Computed values

When an extra Ni atom in amorphous La2Si2O7 (charge -1, Fermi level at mid-gap, mean over cells' lowest sites) is calculated with r2SCAN (remark: not checked against measurements; a learned potential made the glass), the heat of solution relative to bulk Ni is 3.39 eV and the solution energy relative to a free Ni atom is -1.20 eV. We ran rev-vdW-DF2 on r2SCAN+rVV10 geometries on the reaction B-O + H2S → B-SH + H-O of one molecule with one B-O bond in borophosphosilicate glass (BPSG) with 3 B and 2 P atoms per 14 Si atoms (Si28B6P4O75 cell) (at one 1.35 Å bond picked as typical, with the attacked B bonded to 3 O, and the leaving O to 1 B and 1 Si at an angle of 142° to the bond) (remark: the same calculation in r2SCAN+rVV10 missed its lab check on reaction energies; the glass is a bond-switching model) and found that its energy change on reaction, starting from the free gas and the gas-free glass (negative when favoured) is 0.88 eV. When polar o-ZrO2 with 3.12% of the cations replaced by Be and 1.56% of the O sites left vacant as compensation ((001) film at 0% biaxial strain, one quasi-random Zr31BeO63 cell, uniform polarization reversal with the polar and spacer layers swapping roles) is calculated with r2SCAN+rVV10 (remark: not checked against measurements), the switching barrier Eb is 26.5 meV per formula unit, the energy offset of the reversed-polarization state from the starting state, without dopant migration is -3.9 meV per formula unit and the spontaneous polarisation along c, taken as half the switched charge is 46.3 μC/cm². When an As vacancy–O complex in the interface region of Al2O3 on the Ga-terminated (001) surface of GaAs (1.7 Å into the GaAs from interface 1, the upper cation-terminated (001) face of GaAs against Al2O3) is calculated with HSE06 (remark: one site in one model; a metastable level; this method missed its lab check), the thermodynamic charge-state transition energy (+1/0) from the valence band top of GaAs is 1.01 eV and the thermodynamic charge-state transition energy (0/-1) from the valence band top of GaAs is 0.99 eV. When Ti-site Pt (PtTi) in tetragonal perovskite TiBaO3 is calculated with DD-RSH-CAM (remark: the perfect host is probably unstable at 0 K; a charge may not be stable), the 300 K emission peak width (FWHM) for capture of a VBM hole by the -1 charge state is 0.85 eV. When isolated Hf adatom on an unsupported 1T-HfS2 monolayer is calculated with rev-vdW-DF2 (remark: depends on the cell's size; not checked against measurements), the E_f (q = 0) vs. hcp Hf is 1.32 eV, the defect formation energy in the neutral charge state, Hf-rich limit is 1.32 eV and the defect formation energy in the neutral charge state, S-rich limit is 6.04 eV. We ran DD-RSH-CAM on Au in an interstitial position (Au_i) in 2H-MoSe2 and found that its dNN(Au–Se) at q = +1 is 2.34 angstrom. We ran optB86b-vdW on a bilayer of α-In2Se3-type In2S3 (fourfold side down) on α-In2Se3-type In2S3 (fourfold side up) in AcBbA AbBcA stacking (at -2% biaxial strain, sites lettered from the bottom, anions in capitals) (remark: not checked against measurements; a layer's own planes slip at some shifts, so it may keep its form only by symmetry) and found that its energy referenced to the AcBbA BcCaB stacking sequence is 82.56 meV per unit cell and its vertical separation between the closest atomic planes of neighboring layers is 3.681 angstrom. We ran r2SCAN+rVV10 on the GaAs(110)-supported Bi_6 cluster (bare support) (lowest flat-lying form) and found that its minimum intra-cluster Bi-Bi bond length is 2.99 angstrom, its nearest-neighbor distance to a surface Ga atom is 2.71 angstrom, its net Bader charge of the cluster is 0.47 e, its total Hirshfeld spin moment of the cluster is 0.0 μB and its E_adh, frozen free-cluster reference (positive = bound) is 7.12 eV. We ran ωB97M-V//r2SCAN+rVV10 on the ligand transfer F* + AlCl(CH3)2 → Cl* + AlF(CH3)2, which hands Cl to a top Ga atom (originally bonded to 3 F and 2 O; already with 1 Cl in place of as many F) on fluorinated β-Ga2O3(010), with 11.6 F per nm² (1.37 nm² cell) (remark: not checked against measurements; the surface is metastable, as it has a lower form) and found that its lowest bound-state energy found, referenced to the separated reactants is -2.92 eV. We ran CCSD(T)//ωB97X-D3(BJ) on the gas-phase ligand-exchange reaction HfI4 + In(CH3)3 → Hf(CH3)I3 + In(CH3)2I (remark: not checked against measurements) and found that its enthalpy change of the reaction at 298 K is -6.0 kJ/mol. When a Zn atom (bonded to 4 O; 3.62 Å from the defect) at interstitial H (charge -1; as a hydroxyl; nearest metals In at 2.5 Å, In at 2.7 Å, In at 2.8 Å, In at 2.8 Å and In at 3.1 Å) in amorphous In-Zn-O with In:Zn = 1:1 is calculated with r2SCAN (remark: such values missed their lab check; a learned potential made the glass; it may ionize in a larger cell; metals trap two of the electrons, and in HSE06 such forms are almost never as stable as charge +1), the C_Q(⁶⁷Zn) is 22.0 MHz and the electric field gradient asymmetry parameter is 0.53. We ran RPBE on ZrBaO3 (Pm-3m) (cubic perovskite structure, in tension along [100], other stresses relaxed) (remark: past the first instability in r2SCAN) and found that its σ_true at 20% tensile strain is 17.0 GPa, its σ_true at 22.5% tensile strain is 16.9 GPa, its σ_true at 25% tensile strain is 16.7 GPa and its σ_true at 27.5% tensile strain is 16.4 GPa. When Ir diffusion via vacancies in HfN (Fm-3m) (on N's site, paired with a vacancy of N) is calculated with optB86b-vdW on r2SCAN geometries (remark: not checked against measurements; activation energies built on it missed their lab check), the barrier to long-range 3D migration is 3.31 eV and the energy of the highest solute–vacancy exchange transition state above the lowest-energy solute–vacancy pair is 2.84 eV. We ran ωB97M-V//ωB97X-D3(BJ) on the gas-phase ion-pair formation e⁻ + NbF4(NHtBu) → NbF4⁻ + NHtBu⁺ (rearranged) + e⁻ (remark: not checked against measurements) and found that its thermochemical threshold at 0 K is 6.52 eV. We ran rev-vdW-DF2 with HSE06 band edges on Bi-site Li (LiBi) in Aurivillius-phase Ta2Bi2SrO9 (Cmc2_1) (with the pure elements as reservoirs) (remark: not checked against measurements) and found that its midgap formation energy is 0.38 eV and its defect charge state q (EF at midgap) is -2 e. We ran optB86b-vdW on r2SCAN geometries on dissolved In in Pd2Si (P-62m) (rich limits set by the pure elements or spontaneous vacancies, ignoring other compounds) (remark: the same calculation in r2SCAN missed its lab check; this route is in doubt) and found that its equilibrium Ea for Pd-vacancy-assisted diffusion from the ground-state site, Pd-rich is 5.35 eV and its Q (V_Pd mechanism, equilibrium, Si-rich, from the most stable site) is 1.67 eV. We ran rev-vdW-DF2//r2SCAN+rVV10 on the reaction Ta-O-H* + SiH3(NiPr2) → Ta-O-SiH3* + HNiPr2 (next cycle's ligand exchange; following O-H* + TaCl5 → O-TaCl4* + HCl and then O-TaCl4* + H2O → O-TaCl3(OH)* + HCl and then O-TaCl3(OH)* + H2O → O-TaCl2(OH)2* + HCl and then O-TaCl2(OH)2* + H2O → O-TaCl(OH)3* + HCl and then O-TaCl(OH)3* + H2O → O-Ta(OH)4* + HCl; the grafted Ta is bonded to one O and one OH of the surface) on hydroxylated α-cristobalite SiO2(101) (single silanols, 4.9 OH/nm²) (1.63 nm² cell) (remark: not checked against measurements) and found that its reactant Ead (negative for exothermic adsorption) is -0.94 eV, its reaction energy after byproduct desorption, relative to the separated reactants is -0.83 eV, its E(adsorbed products before desorption) − E(separated reactants) is -1.32 eV and its energy change on desorption of the product molecule (adsorbed → gas) is 0.49 eV. When the band of the Si-H stretch of SiH bonded to three Mo (one mode per cell) at the reacting site after the step SiH4 → SiH3* + H* on pristine Mo(110) slab (1.1 nm² cell) is calculated with rev-vdW-DF2 (remark: such values missed their lab check in r2SCAN+rVV10; the product may have lower forms), the vibrational frequency in the harmonic approximation is 2123 cm-1. We ran PBEsol on HSE06 geometries on the Si–Lu complex (SiHf–LuHf) in monoclinic HfO2 (charge 0, spin 1/2, about C1 symmetry, nucleus: Lu with 7 O at 2.13 to 2.85 Å, part of the defect, 4.64 Å from the atom with the most spin) (remark: a lower, rearranged state exists; the isotropic part lacks core polarization) and found that its ¹⁷⁵Lu isotropic hyperfine coupling constant A_iso is 11.7 MHz and its anisotropic ¹⁷⁵Lu hyperfine constant b (A∥ = a + 2b) is 3.75 MHz. When interstitial N (2.0 Å into the amorphous SiO2 from the electrode's outer plane; nearest its centre are N at 0.0 Å, Si at 1.7 Å and Ta at 1.8 Å) in a stack of metal-insulator-metal stack (amorphous SiO2, TaN(001) electrodes, O excess of 4.0 atoms/nm²) is calculated with PBEsol on r2SCAN geometries (remark: atoms' shifts narrowly missed their lab check; one small model of the interface; atoms move off their sites), the defect-induced N 1s XPS binding energy shift in the initial-state approximation for the one atom of the higher-valued of 2 types located 3.0 Å from the center of the defect is 0.11 eV, the initial-state shift in the 1s binding energy of one oxygen atom caused by the defect centered 3.0 Å away is -0.09 eV, the mean initial-state O 1s core-electron binding energy shift (ΔCEBE) induced by the defect on 2 atoms lying 3.1 Å from its centre is -0.04 eV, the defect-induced N 1s BE shift without final-state effects (one atom 3.2 Å from the defect center, lower signed value of the 2 site types there) is -0.36 eV, the defect-induced N 1s XPS binding energy shift in the initial-state approximation for the one atom of the higher-valued of 2 types located 3.2 Å from the center of the defect is -0.12 eV and the initial-state shift in the 2p binding energy of one silicon atom caused by the defect centered 3.2 Å away is 0.12 eV. We ran harmonic transition-state theory on r2SCAN+rVV10//rev-vdW-DF2 on the reaction HfF* + H* → Hf* + HF* on Si-terminated HfSi(210) (axes b < c < a) (remark: the same calculation in rev-vdW-DF2 missed its lab check on barriers) and found that its lg(k_rev/s⁻¹) at 300 °C, site-normalised, unit coverages is 10.4. When the recoil ejection of Zn from the surface of non-crystalline InGaZnO4 with OH, rearranged, then with added HF at an areal density of 3.4 nm⁻² (kick along the outward normal to the Zn atom, which has 3 Zn-O and 1 Zn-F bonds to the surface and lies 1.29 Å below the highest atom, 1.16 nm² cell at 0 K, one trajectory after a recoil of 10.38 eV, the departing fragment being the kicked atoms with any ligands that hung on them, less any that have broken away) is calculated with r2SCAN molecular dynamics (remark: may be off, as the trajectory didn't conserve energy well; a learned potential made the glass), the departing fragment's kinetic energy normal to the surface at 10.3 fs is 9.75 eV, the departing fragment's kinetic energy normal to the surface at 19.3 fs is 8.72 eV, the departing fragment's kinetic energy normal to the surface at 29.8 fs is 6.94 eV, the departing fragment's kinetic energy normal to the surface at 41.8 fs is 4.54 eV, the departing fragment's kinetic energy normal to the surface at 58.3 fs is 1.82 eV and the departing fragment's kinetic energy normal to the surface at 104.82 fs is 0.08 eV. When perovskite KNbO3 ((111) film at 0% biaxial strain, space group Cm, pseudocubic axes a ≤ b ≤ c) is calculated with r2SCAN+rVV10 (remark: not checked against measurements; functionals give different space groups), the site-averaged Nb polar displacement δa is 0.096 angstrom, the average Nb polar off-centering along b is 0.111 angstrom and the mean polar displacement Δ_Nb along c is 0.110 angstrom. We ran r2SCAN+rVV10 on the band of the bend of SiH bonded to three Si (6 modes per cell) at the reacting site after the step N-H* + HfCl4 → N-HfCl3* + HCl on Si(100)-(2×1), with one NH2 and one H on each dimer, and every NH2 on the same side of the row (1.2 nm² cell) (remark: not checked against measurements; the product may have lower forms) and found that its IR intensity per cell with the field normal to the surface is 4.8 km/mol. When HF-induced splitting of GeH2(SiH3)-SiH3 (SiGe model cluster) at its Ge–Si bond under aqueous conditions (2 further explicit waters, etchant at 1 mol/L, direct path with no adduct) is calculated with ωB97M-V/C-PCM//B3LYP-D4 (remark: this method missed its lab check; ωB97M-V's barriers for Ge and SiGe are far above those from measured etch rates), the effective activation Gibbs energy at 25 °C (maximum rise above the lowest preceding minimum, reactants included) is 210.2 kJ/mol and the log10 of the per-bond transition state theory rate in s⁻¹ at 25 °C in 1 M etchant is -24.0. When a C atom (bonded to H, 2 C and Zr; one of 5 alike) of intact adsorbed ZrCp(NMe2)3 on pristine aluminum (111) substrate (coverage 0.91 per nm²) is calculated with PBEsol ΔSCF on r2SCAN+rVV10 geometries (remark: its lab check passed, but had no case like this; partly dissociated, with a bond stretched by over 18%), the BE(C 1s) relative to the Fermi edge with single-line experimental calibration is 285.11 eV. We ran ωB97X-D3(BJ) on the reactant complex of the gas-phase protolysis TaF5 + CH3CH2OH → Ta(CH3CH2O)F4 + HF (singlet) and found that its Ta-F bond length (bond that breaks during the reaction) is 1.89 angstrom, its Mayer bond index of the Ta-F bond that the reaction cleaves is 0.97, its H-O bond length (bond that breaks during the reaction) is 0.97 angstrom, its Mayer bond index of the H-O bond that the reaction cleaves is 0.94, its Ta–O separation for the bond created by the reaction is 2.23 angstrom and its Mayer bond order for the tantalum–oxygen bond established in the course of the reaction is 0.38. When the band of the twist of NH2 bonded to two Rh (2 modes per cell) at the reacting site after the step N2H4 → NH2* + NH2* (N2H4 dissociates at its N-N bond) on bare Rh(111) (1.0 nm² cell) is calculated with rev-vdW-DF2 (remark: such values missed their lab check in r2SCAN+rVV10; the product may have lower forms), the intensity-weighted mean harmonic frequency is 645 cm-1. We ran r2SCAN+rVV10 on the reaction Ge-Se + H2O → Ge-OH + H-Se of one molecule with one Ge-Se bond in glassy GeSe2 (at one 2.34 Å bond picked for a low transition state, with the attacked Ge bonded to 4 Se, and the leaving Se to 2 Ge at an angle of 103° to the bond, in the product) (remark: a learned potential made the glass) and found that its atoms-in-molecules (AIM) charge on the Ge undergoing attack is 1.39 e, its AIM charge on the departing selenium atom is -0.18 e, its AIM charge on the oxygen atom from the reactant molecule is -1.24 e and its net Bader charge on the transferring H is -0.01 e. When the Ti–Si complex (TiHf–SiHf) in hafnon (HfSiO4) (charge -1, spin 1/2, about Cs symmetry, nucleus: Hf with 8 O at 2.13 to 2.33 Å, 3.47 Å from the atom with the most spin) is calculated with r2SCAN on HSE06 geometries, the Voronoi atomic spin population ρ is 0.004 electrons. We ran r2SCAN on Si-site Ir (IrSi) in RhSi (Pnma) (remark: not checked against measurements; may not be converged with the cell's size) and found that its heat of solution of iridium (references: bulk Ir and bulk Si) is 3.74 eV.